When WTa$_2$CsTeSe$_3$S$_2$ (space group No. 38) is calculated with DFT-r2SCAN, the density is 6.51 g/cm³, the energy above competing phases is 10 meV/atom, the cohesive energy is 5.04 eV/atom and the states at Fermi level is 0.36 per eV per atom. We ran DFT-r2SCAN on BiSnPt$_5$ (space group No. 139) and found that its density is 17.52 g/cm³, its energy above competing phases is 18 meV/atom, its cohesive energy is 5.14 eV/atom and its states at Fermi level is 0.47 per eV per atom.